crystal; system; functional; remark; result
SiO2 (amorphous, dried, strained and exposed Si, free OH: 1.4/nm²); "C atom (bonded to H and 2 C; one of 3 alike) of intact adsorbed pyridine, adsorbed at a surface density of 0.69 × 10¹⁴ per cm²"; r²SCAN ΔSCF on r²SCAN+rVV10 geometries; "not checked against measurements; one small patch, and a learned potential made the glass; the surface is metastable, as it has a lower form; less sure, as electrons probably drifted into a level that the hole pulls down"; "core-level C 1s binding-energy shift relative to C bonded to H and 2 C in gaseous pyridine, a mean over 3 such atoms 1.18 eV; final-state (screening) part of the C 1s shift (relative to C bonded to H and 2 C in gaseous pyridine, a mean over 3 such atoms) -0.73 eV"
amorphous HfO2 with 6.7 OH per nm²; "C atom (in C7H11HfN; bonded to H, 2 C and Hf; one of 5 alike) of the adsorbed product of the step O-H* + O-Hf(C5H5)(NMe2)2* → (O)2Hf(C5H5)(NMe2)* + HNMe2 (earlier: HfCp(NMe2)3 binds at O-H and loses NMe2 as HNMe2), coverage 0.84 per nm²"; r²SCAN ΔSCF on r²SCAN+rVV10 geometries; "not checked against measurements; one small patch, and a learned potential made the glass; the product may have lower forms"; "C 1s ΔBE relative to C bound to H, 2 C and Hf in gaseous CpHf[N(CH3)2]3 -0.76 eV; initial-state part of the C 1s shift (relative to C bonded to H, 2 C and Hf in gaseous HfCp(NMe2)3) 0.03 eV; screening (final-state) part of the C 1s binding-energy shift vs. C bonded to H, 2 C and Hf in gas-phase cyclopentadienyltris(dimethylamido)hafnium -0.79 eV"